Calculated properties

| compound | case | theory | remark | thermochemical threshold at 0 K [eV] |
|---|---|---|---|---|
| gas-phase dissociative electron attachment e⁻ + TiEtCl → TiCl⁻ + C2H5 | - | r2SCAN-D4//ωB97X-D3(BJ) | not checked against measurements | 1.54 |
| the gas-phase dissociative electron attachment e⁻ + TaF2(NH2) → TaF(NH2)⁻ + F | - | PBE0-D3(BJ)//ωB97X-D3(BJ) | not checked against measurements; a ground state's spin is unsure | 5.74 |
| gas-phase electron-impact dissociative ionization Nb(O)H2 + e⁻ → O⁺ + NbH2 + 2e⁻ | - | CCSD(T)//ωB97X-D3(BJ) | not checked against measurements; some of this molecule's thresholds have a large triples correction | 21.46 |
| e + CoH(CO)4 → CO + CoH(CO)3+ + 2e (dissociative ionization, gas phase) | - | ωB97M-V//ωB97X-D3(BJ) | not checked against measurements; far from the other functionals; the double hybrid and the other functionals disagree | 8.53 |
| O2CH⁺ (isomerized) + Rh + 2e⁻ channel in electron-impact ionization of gas-phase Rh(O2CH) | - | PBE0-D3(BJ)//ωB97X-D3(BJ) | not checked against measurements; a ground state's spin is unsure; an atom's spin-orbit lowering may be too small | 11.17 |
| gas-phase dissociative electron attachment e⁻ + SiBr(NMe2) → Si(NMe2)⁻ + Br | - | ωB97M-V//ωB97X-D3(BJ) | not checked against measurements; a ground state's spin is unsure | 3.77 |
| gas-phase dissociative electron attachment e⁻ + WO2Me2 → WO2Me⁻ + CH3 | - | PBE0-D3(BJ)//ωB97X-D3(BJ) | not checked against measurements | 1.72 |
| the gas-phase dissociative ionization e⁻ + InMe3(PH3) → InMe3⁺ + PH3 + 2 e⁻ | - | CCSD(T)//ωB97X-D3(BJ) | not checked against measurements | 8.39 |
| reaction InFCl2(g) + e⁻ → InFCl⁺(g) + Cl(g) + 2e⁻ | - | ωB97M-V//ωB97X-D3(BJ) | not checked against measurements | 12.15 |
| gas-phase dissociative ionization e⁻ + MoO2Cl2(py) → MoOCl2(py) + O⁺ + 2 e⁻ | py: pyridine | r2SCAN-D4//ωB97X-D3(BJ) | not checked against measurements; a ground state's spin is unsure | 19.55 |
| the gas-phase dissociative electron attachment e⁻ + InBr3(CO) → InBr3⁻ + CO | - | B2GP-PLYP-D3(BJ)//ωB97X-D3(BJ) | not checked against measurements | -2.09 |
| reaction SnCl(NH2)3(g) + e⁻ → Sn(NH2)3⁻(g) + Cl(g) | - | ωB97M-V//ωB97X-D3(BJ) | not checked against measurements | 1.94 |
| gas-phase dissociative ionization e⁻ + MeCH=NH → CH3CNH⁺ + H + 2 e⁻ | parent molecule: ethanimine | CCSD(T)//ωB97X-D3(BJ) | - | 10.27 |
| gas-phase dissociative electron attachment e⁻ + Hf(NH2)(NMe2) → Hf(NMe2) + NH2⁻ | - | r2SCAN-D4//ωB97X-D3(BJ) | not checked against measurements | 3.64 |
| the gas-phase dissociative electron attachment e⁻ + MoOBr → MoO + Br⁻ | - | CCSD(T)//ωB97X-D3(BJ) | not checked against measurements; some of this molecule's thresholds have a large triples correction | 0.86 |
| NSi2H6⁻ + SiCl3 fragmentation channel in DEA to gaseous SiCl3(NSi2H6) | - | CCSD(T)//ωB97X-D3(BJ) | not checked against measurements | 2.03 |
| gas-phase dissociative ionization e⁻ + SiCl2(NMe2) → SiCl2⁺ + NMe2 + 2 e⁻ | - | ωB97M-V//ωB97X-D3(BJ) | not checked against measurements | 11.74 |
| gas-phase dissociative attachment (e + Al(NCO)3 → NCO + Al(NCO)2⁻) | - | PBE0-D3(BJ)//ωB97X-D3(BJ) | not checked against measurements | 2.91 |
| the gas-phase ion-pair formation e⁻ + IrMeF → IrMe⁺ + F⁻ + e⁻ | - | CCSD(T)//ωB97X-D3(BJ) | not checked against measurements; a ground state's spin is unsure | 9.05 |
| ion-pair production in the gas phase (e + SiH2Cl2 → SiH2Cl⁺ + Cl⁻ + e) | - | PBE0-D3(BJ)//ωB97X-D3(BJ) | not checked against measurements | 9.07 |
| reaction RuOBr3(g) + e⁻ → RuOBr2⁻(g) + Br(g) | - | CCSD(T)//ωB97X-D3(BJ) | not checked against measurements; some of this molecule's thresholds have a large triples correction | -1.19 |
| gas-phase dissociative electron attachment e⁻ + HfH(NMe2)2 → Hf(NMe2)2 + H⁻ | - | PBE0-D3(BJ)//ωB97X-D3(BJ) | not checked against measurements | 2.46 |
| gas-phase dissociative ionization e⁻ + Ru(dmbd)(CO)2 → Ru(dmbd)(CO)⁺ + CO + 2 e⁻ | dmbd: 2,3-dimethylbutadiene | r2SCAN-D4//ωB97X-D3(BJ) | not checked against measurements | 8.94 |
| gas-phase ion-pair formation e⁻ + SnMe3(SiCl3) → SnMe2(SiCl3)⁺ + CH3⁻ + e⁻ | - | ωB97M-V//ωB97X-D3(BJ) | not checked against measurements | 9.65 |
| gas-phase dissociative attachment (e + Ru(C4H6)(CO)3 → CO + Ru(C4H6)(CO)2⁻) | ligand: butadiene | PBE0-D3(BJ)//ωB97X-D3(BJ) | not checked against measurements | 0.51 |
| ion-pair production in the gas phase (e + SbO2Cl → SbOCl⁺ + O⁻ + e) | - | r2SCAN-D4//ωB97X-D3(BJ) | not checked against measurements | 10.73 |
| gas-phase dissociative ionization e⁻ + RhCp(CO)(SMe2) → RhCp(CO) + Me2S⁺ + 2 e⁻ | - | B2GP-PLYP-D3(BJ)//ωB97X-D3(BJ) | not checked against measurements; a ground state's spin is unsure | 10.50 |
| the gas-phase dissociative ionization e⁻ + Rh(C2H4)(CO) → Rh(CO)⁺ + C2H4 + 2 e⁻ | - | CCSD(T)//ωB97X-D3(BJ) | not checked against measurements; a large triples correction | 9.21 |
| the gas-phase dissociative ionization e⁻ + PbH3 → PbH2 + H⁺ + 2 e⁻ | - | CCSD(T)//ωB97X-D3(BJ) | not checked against measurements | 14.90 |
| gas-phase ion-pair formation e⁻ + Si(vinyl)F → Si(vinyl)⁺ + F⁻ + e⁻ | - | B2GP-PLYP-D3(BJ)//ωB97X-D3(BJ) | not checked against measurements | 9.64 |
| gas-phase dissociative electron attachment e⁻ + Htfac → CF3C(OH)CHCO + CH3⁻ | parent molecule: trifluoroacetylacetone (enol) | B2GP-PLYP-D3(BJ)//ωB97X-D3(BJ) | not checked against measurements | 3.81 |
| gas-phase dissociative ionization e⁻ + RuCp(dmpd) → Ru(dmpd) + Cp⁺ + 2 e⁻ | dmpd: 2,4-dimethylpentadienyl | ωB97M-V//ωB97X-D3(BJ) | not checked against measurements | 13.66 |